Calculated properties

Crystal  System  Method  Remark  Result
OH⁻-induced Si–C bond scission in SiF3–CH3 (low-k OSG cluster model) in aqueous solution  6 further explicit waters, etchant at 1 mol/L, associative path  ωB97M-V/SMD//B3LYP-D4  this method missed its lab check  Gibbs energy of the reactant complex relative to the separated reactants (25 °C) 28.1 kJ/mol; Gibbs energy of the first transition state relative to the separated reactants (Si-O forms and H transfer, 25 °C) 36.8 kJ/mol; Gibbs energy of the intermediate relative to the separated reactants (adduct, 25 °C) -48.9 kJ/mol; Gibbs energy of the second transition state relative to the separated reactants (Si-O forms, Si-C breaks and H transfer, 25 °C) 90.0 kJ/mol; Gibbs energy of the product complex relative to the separated reactants (25 °C) -150.4 kJ/mol
amorphous In-Ga-Zn-O (In:Ga:Zn = 1:1:4)  Ga atom (bonded to 4 O; 3.98 Å from the defect) at an O vacancy (charge +2; the missing O was bonded to 1 In, 1 Ga and 1 Zn; nearest metals In at 2.3 Å, Zn at 2.5 Å, Ga at 2.7 Å, In at 3.4 Å and In at 3.5 Å)  LAK on r²SCAN geometries  such values missed their lab check; a learned potential made the glass  quadrupole coupling C_Q of ⁷¹Ga 9.6 MHz
isolated neutral Hf–Hf atom pair  lowest electronic state found, spin-unrestricted  scalar-relativistic LDA  unlike r2SCAN's  net number of unpaired spins (0.45 Å apart) 2; net number of unpaired spins (1.4 Å apart) 2; net number of unpaired spins (1.5 Å apart) 2; net number of unpaired spins (1.6 Å apart) 2
SiH3SiHSiH3* → SiH3SiH* + SiH3* on Ni-terminated δ-Ni2Si(100) (lattice parameters b < a < c)  -  harmonic transition-state theory on r²SCAN+rVV10//rev-vdW-DF2  the same calculation in rev-vdW-DF2 missed its lab check on barriers; a bond is so stretched that an adsorbate may be little more than its pieces; the barrier may be too low, as DFT didn't follow the whole path; only an estimate, as no saddle converged  log10 of the forward rate constant in s⁻¹ (200 °C) 7.7; log10 of the forward rate constant in s⁻¹ (300 °C) 8.6; log10 of the forward rate constant in s⁻¹ (400 °C) 9.2
amorphous Si4O5N2  reaction Si-N + H2O → Si-OH + H-N of one molecule with one Si-N bond, at one 1.75 Å bond picked for a low transition state, with the attacked Si bonded to 2 O and 2 N, and the leaving N to 3 Si at angles of 115° and 129° to the bond  r²SCAN on r²SCAN+rVV10 geometries  the same calculation in r2SCAN+rVV10 missed its lab check on reaction energies; a learned potential made the glass; the attacked bond doesn't fully break  reaction energy (from the free gas and the empty glass, negative if favourable) -0.25 eV
an isolated pair of neutral Li and Fe atoms  lowest electronic state found, spin-unrestricted  scalar-relativistic r²SCAN  -  expectation value of S² (1.3 Å apart) 3.92; expectation value of S² (1.4 Å apart) 3.91; expectation value of S² (1.5 Å apart) 3.90; expectation value of S² (1.6 Å apart) 3.91; expectation value of S² (1.8 Å apart) 3.96; expectation value of S² (2 Å apart) 4.01
gas-phase proton-transfer reaction TiBr4 + N2H4 → Ti(NH2NH)Br3 + HBr  -  r²SCAN-D4//ωB97X-D3(BJ)  the same calculation in ωB97M-V missed its lab check on activation energies; one step's saddle wasn't found in DFT  transition-state enthalpy at 298 K (relative to the separated reactants, singlet path, step 2 of 2) -26.4 kJ/mol
gaseous GeH(vinyl)  name: hydrido(vinyl)germanium  ωB97M-V//ωB97X-D3(BJ)  -  Ge 4p share of the orbital emptied by vertical ionization 52 %; Ge 4s share of the orbital emptied by vertical ionization 21 %; H 1s share of the orbital emptied by vertical ionization 13 %; C 2p share of the orbital emptied by vertical ionization 10 %; root-mean-square radius of the orbital emptied by vertical ionization 1.7 Å
MoO2Cl2(a) → MoO2Cl(a) + Cl(a) on the Mo(110) surface with a preadsorbed zinc density of 14.3 atoms/nm²  1.12 nm² cell  optB88-vdW//rev-vdW-DF2  the same calculation in rev-vdW-DF2 missed its lab check on clean surfaces' barriers  activation barrier from the adsorbed reactant 0.17 eV; energy of the transition state relative to the gas-phase reactant -1.22 eV; energy of the transition state less that on the clean surface, both relative to the gas 3.26 eV
amorphous HfO2 surface bearing 6.7 OH groups per nm²  reaction [C6H6N]* + Hf(MeCp)2Me(OMe) → Me* + [C6H6N]Hf(MeCp)2(OMe) (Hf(MeCp)2Me(OMe) = methoxo(methyl)bis(methylcyclopentadienyl)hafnium) at a full inhibitor layer of aniline (bound by aniline + OH* → C6H6N* + H2O; 4.2 per nm²), less one molecule per cell,, 1.19 nm² cell, gas at 10 Pa  transition-state theory on ωB97M-V//r²SCAN+rVV10  not checked against measurements; one patch of a glass that a learned potential made; with estimated vibrations  log10 of the rate constant of the reaction from the adsorbed state in s⁻¹ (250 °C) -10.4
Ge–H bond rupture in aqueous medium with F⁻ as the etching species (SiGe represented by the cluster GeH(SiH3)2–H)  3 further explicit waters, etchant at 1 mol/L, direct path with no adduct  PBE0-D3(BJ)/SMD//B3LYP-D4  this method missed its lab check  Gibbs energy of the reactant complex relative to the separated reactants (25 °C) 36.2 kJ/mol; Gibbs energy of the transition state relative to the separated reactants (Ge-O forms, Ge-H breaks and H transfer, 25 °C) 185.5 kJ/mol; Gibbs energy of the product complex relative to the separated reactants (25 °C) 68.6 kJ/mol
Ge (germanium)  lattice vacancy, at the measured lattice, charge -1, spin 1/2, about Cs symmetry, nucleus: Ge with 3 Ge at 2.48 to 2.57 Å, 3.49 Å from the atom with the most spin, mean of 2 alike  HSE06 hybrid DFT  probably depends on the cell's size; sensitive to the k-mesh  net spin on the atom (in its Voronoi cell) 0.031 electrons; net s spin on the atom (in its PAW sphere) 0.005 electrons; net p spin on the atom (in its PAW sphere) 0.009 electrons; net d spin on the atom (in its PAW sphere) 0.002 electrons
wurtzite-type Al0.67Sc0.33N in bulk form  ordered alloy with zigzag chains of the rarer cation, stress-free  HSE06 on r²SCAN+rVV10 geometries  not checked against measurements  theoretical band gap 4.20 eV
amorphous ternary oxide containing indium and zinc in a mole ratio of 1 to 1  11 non-hydroxyl O atoms (those within 4 Å of the defect) at interstitial H (charge -1; as a hydroxyl; nearest metals Zn at 2.5 Å, Zn at 2.6 Å, Zn at 2.7 Å, In at 2.8 Å and Zn at 3.0 Å)  r2SCAN meta-GGA  not checked against measurements; a learned potential made the glass; it may ionize in a larger cell; metals trap two of the electrons, and in HSE06 such forms are almost never as stable as charge +1; includes a lasting rearrangement of the glass; without the cell's charged background, about 0.2 eV higher per unit of positive charge  mean initial-state O 1s binding-energy shift (relative to the same atoms without the defect) -0.16 eV
alpha-Rh2As  -  RPBE  not checked against measurements  Fermi surface area summed over both spins 28.8 Å⁻²; mean Fermi velocity 7.60 ×10⁵ m/s; density of states at the Fermi level 0.383 states/(eV atom)
reaction MoCp(NH)* → Mo(NH)* + (Cp)* on Mo/N-terminated β-Mo2N(001)  -  r²SCAN+rVV10//rev-vdW-DF2  the same calculation in rev-vdW-DF2 missed its lab check; the saddle has no imaginary mode on a rigid slab; close to its periodic image, so may depend on the cell's size; a much lower path may exist; DFT didn't follow the whole path  activation barrier from the adsorbed reactant 1.92 eV